DFT results

CrRh4CuAl2 (P4/mmm) | r2SCAN | number of 3d electrons per chromium atom in filled states: 4.8 | mean energy of the filled chromium 3d states measured from the Fermi level: -2.35 eV | number of 4d electrons per rhodium atom in filled states: 8.4 | mean energy of the filled rhodium 4d states measured from the Fermi level: -2.88 eV | number of 3d electrons per copper atom in filled states: 9.7 | mean energy of the filled copper 3d states measured from the Fermi level: -2.34 eV
Fe5Ga2B2 (No. 64) | r2SCAN | number of 2p electrons per boron atom in filled states: 2.8 | mean energy of the filled boron 2p states measured from the Fermi level: -5.14 eV